First-principles data

According to CHGNet 0.3.0 (machine-learned potential), Au$_4$In$_3$Sn (Pmm2) (-3.6% uniaxial deformation along [001]) has an energy relative to the unstrained cell of 0.187 meV/atom and a uniaxial stress, positive in tension of -0.010 GPa. According to PET-OMAD-S (machine-learned potential), In2PAs (P-4m2) (+3.6% shear strain between [110] and [001]) has an energy relative to the unstrained cell of 4.139 meV/atom and a shear stress of 1.355 GPa. According to r2SCAN, Ba$_4$Ta$_2$O$_9$ (P6$_3$/m) (-1.2% biaxial strain parallel to (0001)) has an energy relative to the unstrained cell of 2.427 meV/atom and a mean in-plane stress, positive in tension of -1.830 GPa. According to CHGNet 0.3.0 (machine-learned potential), LiMg (P$\bar{6}$m2) (+1.5% biaxial strain parallel to (10$\bar{1}$0)) has an energy relative to the unstrained cell of 0.961 meV/atom and a mean in-plane stress, positive in tension of 0.504 GPa.